Simulation summary

formula; symmetry; functional; result
DyMoO4Br; P-1, #2; r²SCAN; "number of 4p electrons per bromine atom in filled states 5.4; mean energy of the filled bromine 4p states measured from the valence band edge -1.35 eV"
Fe2Ni6Au; C2/m; r²SCAN; "number of 3d electrons per iron atom in filled states 6.6; band center ε_3d − EF of occupied Fe states -3.49 eV; number of 3d electrons per nickel atom in filled states 8.8; band center ε_3d − EF of occupied Ni states -2.19 eV; number of 5d electrons per gold atom in filled states 9.6; band center ε_5d − EF of occupied Au states -5.59 eV"
C4H7N3O2S; P2/c; r2SCAN+rVV10; "number of 2p electrons per nitrogen atom in filled states 3.9; mean energy of the filled nitrogen 2p states measured from the valence band edge -7.05 eV; number of 3p electrons per sulfur atom in filled states 4.4; mean energy of the filled sulfur 3p states measured from the valence band edge -1.44 eV"
dilead trioxide; Pmn21, #31; r²SCAN; "number of 6s electrons per lead atom in filled states 1.4; mean energy of the filled lead 6s states measured from the valence band edge -6.48 eV; number of 6p electrons per lead atom in filled states 1.0; mean energy of the filled lead 6p states measured from the valence band edge -3.38 eV; number of 2p electrons per oxygen atom in filled states 4.9; mean energy of the filled oxygen 2p states measured from the valence band edge -2.43 eV"
EuGdMg2; P4/mmm; r²SCAN; "number of 4f electrons per gadolinium atom in filled states 7.0; band center ε_4f − EF of occupied Gd states -5.77 eV"
cesium strontium calcium iodide Cs2SrCaI6; Fm-3m, #225; r2SCAN+rVV10; "number of 5p electrons per cesium atom in filled states 6.0; mean energy of the filled cesium 5p states measured from the valence band edge -7.57 eV; number of 5p electrons per iodine atom in filled states 5.7; mean energy of the filled iodine 5p states measured from the valence band edge -1.08 eV"
Sr2Pb2CuFeO6; Pnc2, #30; r2SCAN+U; "number of 3d electrons per iron atom in filled states 5.7; mean energy of the filled iron 3d states measured from the valence band edge -5.86 eV; number of 2p electrons per oxygen atom in filled states 5.2; mean energy of the filled oxygen 2p states measured from the valence band edge -3.01 eV"
RbZn(HSeO3)2Br; P2/c, #13; r²SCAN; "number of 4p electrons per selenium atom in filled states 2.1; mean energy of the filled selenium 4p states measured from the valence band edge -4.83 eV; number of 4p electrons per bromine atom in filled states 5.7; mean energy of the filled bromine 4p states measured from the valence band edge -0.80 eV; number of 2p electrons per oxygen atom in filled states 4.9; mean energy of the filled oxygen 2p states measured from the valence band edge -3.03 eV"